DFT results

| Crystal | Symmetry | Case | Theory | Remark | Result |
|---|---|---|---|---|---|
| BaZnTe2O7 | Ama2 | - | PBEsol | without LO-TO splitting | highest Γ-point phonon frequency 759 cm-1 |
| Al2B2Co3 | Cmmm, no. 65 | - | HSE06 | - | formation energy -0.19 eV atom⁻¹ |
| AlBP2 | R3m | - | PBEsol on HSE06 bands + SOC | doubtful | c-axis electron mobility μn (300 K) 662.7 cm² V⁻¹ s⁻¹; hole mobility at 300 K averaged over x, y and z 309.2 cm² V⁻¹ s⁻¹; μh (⊥ c, 300 K) 414.1 cm² V⁻¹ s⁻¹; hole drift mobility μp (∥ c, T = 300 K) 99.32 cm² V⁻¹ s⁻¹ |
| Nb4TeS | Imma | - | LDA | - | N(E) within ~0.4 eV of EF 0.642 states/eV per atom |
| B2 CoSi | - | biaxially strained by -2.25% in the (001) plane | r2SCAN+SOC | - | computed VBM–CBM gap 0.00 eV |
| N2Zr3 | R-3m, no. 166 | - | vdW-DF-cx | - | cell volume per atom 14.3 Å3/atom |
| ordered AlP0.8Sb0.2 | I-4, no. 82 | - | PBEsol | - | bulk modulus B 79 GPa |
| ordered ZnS0.5Te0.5 | P3m1, no. 156 | biaxially strained by -2.4% in the (11-20) plane | HSE06 | - | (11-20) out-of-plane strain 2.075 % |